crystal	system	method	remark	result
C-segregated Mo(110)/3C-SiC(111) coincidence interface, Si-terminated	1 solute per 0.84 nm², 6:5 surface unit cell match, twist angle 19.5°, SiC strain 2.3% and 0.2%	r²SCAN	not checked against measurements; an idealized interface, with no sites tried inside the SiC; includes a transfer of charge that parted faces wouldn't have	free-surface segregation energy from an interstitial site in bulk Mo (negative if bound) (solute on the SiC fracture surface) -0.69 eV
O solute at the Σ13 (431)/[-111] symmetrical tilt grain boundary of bcc Mo	Γ = 1/1.01 atoms/nm²	r²SCAN	not checked against measurements	free-surface segregation energy from an interstitial site in bulk Mo (negative if bound) (solute left where the cleavage finds it) -4.10 eV
interfacial B at coincident Mo(110)/TiN(001)	1 solute per 0.84 nm², 12:10 surface unit cell match, twist angle 26.2°, TiN strain -1.9% and -4.1%	r²SCAN	not checked against measurements; an idealized interface, with no sites tried inside the TiN; the fracture surfaces are metastable	free-surface segregation energy from an interstitial site in bulk Mo (negative if bound) (solute on the TiN fracture surface) 0.08 eV